DFT results

Task: estimate the r2SCAN+rVV10 result for the band of the O-H stretch of hydrogen-bonded OH bonded to Si (the higher in wavenumber of 2 such; one mode per cell) at the reacting site after the step Mg-O-H* + Hf(NMe2)4 → Mg-O-Hf(NMe2)3* + HNMe2 (earlier: MgCp2 binds at O-H and loses Cp as CpH, then H2O replaces the grafted group's Cp with OH, releasing CpH) on (101) surface of α-cristobalite SiO<sub>2</sub> with 4.9 Q³ silanols/nm² (computational cell 1.6 nm² in area) (remark: such values missed their lab check in r2SCAN+rVV10; the product may have lower forms; rough for a hydrogen-bonded group).
Answer: anharmonic wavenumber (Morse estimate) 3412 cm-1

Task: estimate the r2SCAN+rVV10 result for the band of the N-H stretch of weakly hydrogen-bonded NH bonded to two Si (one mode per cell) at the reacting site after the step N-HfCl3* + N2H4 → N-HfCl2(NHNH2)* + HCl (earlier: HfCl4 binds at N-H and loses Cl as HCl) on β-Si<sub>3</sub>N<sub>4</sub>(0001) (NH<sub>2</sub>: 6.0 nm⁻², NH: 6.0 nm⁻²) (computational cell 1.5 nm² in area) (remark: such values missed their lab check in r2SCAN+rVV10; the product may have lower forms; rough for a hydrogen-bonded group).
Answer: anharmonic wavenumber (Morse estimate) 3263 cm-1